Computed values

Ba_Mg (12-fold site) in MgB7 (magnesium heptaboride) (space group Imma) (1 of 4 replaced) was studied in LMBJ, where its calculated gap between filled and empty levels equals 0.000 eV.